First-principles data

At the HISS level, ordered Sc0.2In0.6Ga0.2N (space group No. 160) ((0001) in-plane biaxial strain of -2.25%) shows a calculated E_gap of 2.2 eV.

According to HSE06 hybrid DFT, Mg3Hf4Zr2 (space group P-1) has a calculated E_gap of 0.0 eV.

According to rVV10, TiSnSeTe3 (space group P3m1) has a calculated E_gap of 0.0 eV.

At the r2SCAN meta-GGA level, Ba2SeH2 (space group P-3m1) (at 8 GPa) shows a calculated E_gap of 2.2 eV.

According to r2SCAN meta-GGA, bismuth scandate (space group No. 161) has a calculated E_gap of 3.6 eV.

According to HSE06+D3(BJ), Sc2HfN2 (space group No. 166) has a calculated E_gap of 0.0 eV.

At the SOGGA level, KAgCaSeS (space group No. 2) shows a calculated E_gap of 2.4 eV.

At the r2SCAN meta-GGA level, CuYSn (space group No. 186) shows a calculated E_gap of 0.0 eV.